Simulation summary

rock-salt zirconium nitride | r2SCAN+rVV10 | formation energy from the elements -2.0 eV atom⁻¹ [experimental value: formation enthalpy -368.4 kJ/mol, or -1.909 eV/atom (B1)]